First-principles data

compound; space group; functional; mass density [g/cm^3]; average nearest-neighbour interatomic distance [Å]; unit-cell edge length a [Å]; b-axis lattice constant [Å]; c lattice constant [Å]; lattice angle β of the conventional cell [degrees]
AsIn8P3Sb4; C2, no. 5; r2SCAN; 5.361; 2.642; 8.853; 12.43; 8.858; 90.00